DFT results

orthorhombic IrPd₄Pt₁₉Cu₈ (Cmmm) by r2SCAN meta-GGA → K0 238 GPa
orthorhombic AlSi₇C₇N (Pmn2₁) by r2SCAN+rVV10 → elastic shear modulus 189 GPa, Young's modulus 444 GPa
monoclinic AlV₃O₉ (C2/c) by r2SCAN meta-GGA → ΔEf -2.65 eV per atom
ZnNiO2 (R-3m) by HSE06 hybrid DFT → largest local moment 1.70 μB, saturation magnetization 0.00 T, min(E_non-FM) − EFM -5 meV per magnetic atom